Computed values

Mg2BN2Br in P-6m2 / r²SCAN+rVV10 / volume 15.7 Å³/atom
LiY7Ni7CrF40 in P1 / r²SCAN+U (remark: the magnetic order is undecided) / largest atomic moment 1.76 μB / magnetisation 0.00 T / lead of parallel spins over the best other order -6 meV per magnetic atom
Mn9Pd10Ge8 in R3 / r2SCAN meta-GGA / density 8.72 g/cm³ / energy above competing phases 27 meV/atom / cohesive energy 4.14 eV/atom / states at Fermi level 0.33 per eV per atom
InGaAs2 in I-42d / the study of doping limits (r²SCAN, against HSE06's band edges) / p-type doping limit above the valence-band top -0.67 eV / n-type doping limit below the conduction-band bottom -0.87 eV
Mn3ZnC in Pm-3m / r2SCAN meta-GGA (remark: the magnetic order is undecided) / size of the spin polarisation at Fermi level 13 % / lead of parallel spins over the best other order 2 meV per magnetic atom
Sb2O5 in C2221 / HSE06 hybrid DFT / calculated band gap 3.29 eV; vs experimental value: Sb2O5 (phase not stated): band gap = 3.0 eV (anodic passive film on the metal)
PbMg38O39 in I4/m / r2SCAN meta-GGA / formation energy -2.90 eV/atom
WMoS4 in P-6m2 / r²SCAN+rVV10 / net magnetic moment 0.00 μB/atom
Sn3Ta2NbSe6 in P63 / r²SCAN+rVV10 / density 7.72 g/cm³ / energy above competing phases 27 meV/atom / cohesive energy 4.88 eV/atom / states at Fermi level 0.39 per eV per atom
Sc3Co2Si3 in Cmcm, (010)-oriented surface / r2SCAN meta-GGA / adsorption energy of H2O by r2SCAN -0.97 eV / adsorption energy of NH3 by r2SCAN -1.07 eV / adsorption energy of H2O less that of NH3 by r2SCAN 0.10 eV
Zn3PbSn2P6 in Fdd2 / r²SCAN+rVV10 / density 5.03 g/cm³ / cohesive energy 3.23 eV/atom
Sc5Hf3O9N3 in R-3 / HSE06 hybrid DFT / calculated least direct gap 3.71 eV / calculated band gap with spin-orbit coupling 3.71 eV / density 6.44 g/cm³ / energy above competing phases 16 meV/atom
Ti9Ta3Sn3C8As3 in Pm / r2SCAN meta-GGA / mean surface energy of the equilibrium shape 0.49 J/m² / share of the equilibrium shape on its main form of face 79 % / flatness of the equilibrium shape 6.86 / elongation of the equilibrium shape 1.06 / sphericity of the equilibrium shape 0.52 / formation energy of a 5 nm particle -0.697 eV per atom
V6WO14 in P42/mnm / r2SCAN meta-GGA (remark: the magnetic order is undecided) / largest atomic moment 1.21 μB / magnetisation 0.44 T / size of the spin polarisation at Fermi level 100 % / lead of parallel spins over the best other order 3 meV per magnetic atom
Cu4Ge3O8(AsO4) in Pmm2 / r2SCAN meta-GGA / largest atomic moment 0.55 μB / magnetisation 0.00 T / lead of parallel spins over the best other order -10 meV per magnetic atom
CsLuY2Zr2N6 in P-3m1 / DFT (PBEsol) / volume 14.5 Å³/atom